Simulation summary

Within GGA-PBEsol, HfZr$_{2}$NbN$_{4}$ in R3m is found to have a lowest optical phonon frequency at Γ (imaginary shown as negative) of 108.0 cm⁻¹.
Within WC, a neutral Mg-on-Zn antisite defect (site 3 of 3) in MgPd$_{6}$Zn$_{5}$ in Cmmm (36-atom supercell, referenced to the pure elements) (remark: doubtful: it includes the strain energy of another functional's geometry) is found to have a defect formation energy of -0.33 eV.
Within TM, Zr4InSiC2 in P-6m2 (remark: doubtful: it includes the strain energy of another functional's geometry) is found to have a formation energy of -0.85 eV atom⁻¹.
A neutral Ir vacancy (next to 10 Ir and 2 Zn) in Ir$_{7}$Zn in Fm$\bar{3}$m (32-site supercell) was studied in LDA, where its density of states within about 0.4 eV of the Fermi energy equals 0.853 states/eV per atom.